DFT results

Q: What does r²SCAN+rVV10 give for the reaction Mo(C6H6)2 → C12H11Mo* + H* (by C-H scission) at a full inhibitor layer of aniline (bound by aniline → C6H6N* + ½ H2; 2.7 per nm²), less one molecule per cell, on clean W(110) (1.48 nm² cell) (remark: not checked against measurements; a spectator ligand has slipped on or left its metal; a structure isn't fully relaxed; other bonds change too)?
A: The reaction energy with the products still adsorbed, referenced to the separated reactants is -2.68 eV.

Task: estimate the transition-state theory on ωB97M-V//r²SCAN+rVV10 result for the reaction [C2H3O2]* + Mo(MeCp)(CO)2(NO) → [C2H3O2]Mo(MeCp)(CO)(NO)* + CO (Mo(MeCp)(CO)2(NO) = dicarbonyl(methylcyclopentadienyl)(nitrosyl)molybdenum) at a full inhibitor layer of acetic acid (bound by AcOH + OH* → C2H3O2* + H2O; 3.4 per nm²) on amorphous SiO2 with 4.1 OH per nm² (1.45 nm² cell, gas at 10 Pa) (remark: not checked against measurements; from a constrained structure, not a true saddle; one patch of a glass that a learned potential made; the slab has a lower form; with estimated vibrations).
Answer: Arrhenius activation energy for reaction from the adsorbed state (250 °C) 1.28 eV, log10 of the rate constant from the adsorbed state in s⁻¹ at 250 °C 0.5, log kb (base 10, backward reaction, s⁻¹) at 250 °C 11.4 and log10 of the reactive sticking coefficient at 250 °C -10.8

Q: What does r²SCAN+rVV10 give for tris(acetylacetonato)ruthenium adsorbed on a full inhibitor layer of butanethiol (bound by BuSH → C4H9S* + ½ H2; 5.7 per nm²), less one molecule per cell, on clean Ru(0001) (1.57 nm² cell)?
A: The smallest separation between an C atom of the molecule and an H atom of an inhibitor is 2.47 angstrom, the precursor Ru height above the top non-hydrogen atom of the undisturbed layer is 1.7 angstrom and the net molecular charge in the adsorbed state (Bader partitioning) is -0.21 e.

Q: What does transition-state theory on optB88-vdW//r²SCAN+rVV10 give for bis(ethylcyclopentadienyl)ruthenium adsorbed on a full inhibitor layer of ethanol (bound by EtOH + OH* → C2H5O* + H2O; 3.4 per nm²) on OH-terminated a-MoO3 (4.1 OH/nm²) as a model for molybdenum native oxide (1.46 nm² cell, gas at 10 Pa) (remark: not checked against measurements; its electronic state is in doubt; one patch of a glass that a learned potential made; with estimated vibrations)?
A: The log10 of the equilibrium fractional coverage by the intact molecule at 250 °C, ignoring reactions is -2.0.

Task: estimate the transition-state theory on ωB97M-V//r²SCAN+rVV10 result for the reaction O-H* + Hf(OiPr)4 → O-Hf(OiPr)3* + iPrOH (Hf(OiPr)4 = tetraisopropoxohafnium) at a full inhibitor layer of bis(dimethylamino)dimethylsilane (bound by SiMe2(NMe2)2 + H* → SiC4H12N* + C2H7N; 1.7 per nm²) on amorphous HfO2 with 6.7 OH/nm² (1.19 nm² cell, gas at 10 Pa) (remark: not checked against measurements; a surface atom is drawn up, over an unknown barrier; crowded by its periodic images; from a constrained structure, not a true saddle; one patch of a glass that a learned potential made; the top may be a constrained point on the way into the layer; with estimated vibrations).
Answer: Arrhenius activation energy for reaction from the adsorbed state (250 °C) 1.32 eV and log10 of the rate constant from the adsorbed state in s⁻¹ at 250 °C -1.5

Task: estimate the transition-state theory on rev-vdW-DF2//r²SCAN+rVV10 result for the reaction [C6H6N]* + NiCp2 → C5H5* + [C6H6N]Ni(C5H5) (NiCp2 = bis(cyclopentadienyl)nickel) at a full inhibitor layer of aniline (bound by aniline → C6H6N* + ½ H2; 4.5 per nm²) on bare TiN(100) (1.78 nm² cell, gas at 10 Pa) (remark: not checked against measurements; a structure isn't fully relaxed; from a constrained structure, not a true saddle; its electronic state is in doubt; with estimated vibrations).
Answer: Arrhenius activation energy for reaction from the adsorbed state (250 °C) 4.62 eV and log10 of the rate constant from the adsorbed state in s⁻¹ at 250 °C -31.5

Q: What does rev-vdW-DF2//r²SCAN+rVV10 give for the reaction HfCp(NMe2)3 → C11H22HfN3* + H* (by C-H scission; HfCp(NMe2)3 = (cyclopentadienyl)tris(dimethylamido)hafnium) at a full inhibitor layer of octylphosphonic acid (bound by OctPO3H2 → PC8H18O3* + ½ H2; 5.4 per nm²) on bare Cu(111) (1.48 nm² cell) (remark: not checked against measurements; a surface atom is drawn up, over an unknown barrier; from a constrained structure, not a true saddle; its electronic state is in doubt)?
A: The transition-state level, with the zero of energy at the separated reactants is 3.95 eV, the activation barrier relative to the adsorbed state is 4.46 eV and the shift of the transition-state energy by the inhibitor, inhibited less uninhibited surface, each at its best site is 4.30 eV.